Simulation summary

Crystal, Symmetry, System, Method, "r_min(Sc–Se), charge state q = +1 [Å]", "Sc displacement from the ideal lattice site, charge state +1 [Å]", "r_min(Sc–Se), charge state q = 0 [Å]", "Sc displacement from the ideal lattice site, charge state 0 [Å]"
MgZn7Se8, No. 216, "Mg-site Sc, an ordered alloy", r²SCAN, 2.58, 0.02, 2.62, 0.01